Hf2Se3S3 in Pm, sheet, 2 layers
functional: PBE+D3(BJ)
remark: doubtful
electron affinity χ: 5.59 eV

ZnCdSe2 (11-20) in R3m, 8.3 Å thick layer
functional: r2SCAN
γ_surf: 0.33 J m⁻²

Ge5SiN8 in Pm, Al replacing Ge (Al_Ge) (site 3 of 5), Al doping level: 20%
functional: PBEsol
cell parameter a: 8.056 Å
unit-cell parameter b: 3.047 Å
unit cell dimension c: 8.005 Å
average distance from the dopant site to its 4 nearest neighbors: 1.857 Å
ΔV_atom/V_atom: 0.728 %

dhcp copper (10-10), 8.9 Å thick layer
functional: EAM (force field)
γ_surf: 1.58 J m⁻²
lab value: Cu (Fm-3m): mean surface energy 1.67 J/m² (solid-vapour, used for boundary data at 1065 C)

1T-hafnium diselenide, 2D slab, number of layers: 2
functional: r2SCAN+D3(BJ)
electron affinity χ: 4.97 eV

ZrSiC2 (11-20) in P63mc, 6.6 Å thick layer
functional: PBEsol
average nearest-neighbour interatomic distance: 1.914 Å
vertical distance between the film's topmost and bottommost nuclei: 5.209 Å
separation of the closest pair of atoms: 1.787 Å

zinc-blende ZnO, Cu replacing Zn (Cu_Zn), 1/16 substitution
functional: MACE-MPA-0+D3(BJ) (machine-learned potential)
substitution energy E_sub: 2.41 eV

Mg2PbS3O12 in P63/m
functional: SevenNet-l3i5 (machine-learned potential)
E_f: -1.79 eV per atom

Hf5Si3N in P63/mcm, vanadium replacing Hf (8-fold site), 1/20 substitution
functional: PBE
density of states within about 0.4 eV of the Fermi energy: 0.364 states/eV per atom

ZnCdMgTe3 in P63mc
functional: PBEsol
remark: without LO-TO splitting
top zone-centre optical mode: 281 cm^-1

Ge7Si in Pmm2, neutral Ge-site vacancy (V_Ge) (site 4 of 5), biaxially strained by +3% in the (100) plane ({110} in cubic notation), cell of 32 atoms, silicon-rich conditions
functional: PET-OMAD-S (machine-learned potential)
energy of formation: 2.92 eV

tetragonal rutile tin dioxide (100), 7.2 Å thick layer
functional: PBEsol
ionization potential: 8.00 eV
lab value: SnO2 (P42/mnm): ionisation energy 7.9 eV (valence band maximum relative to vacuum)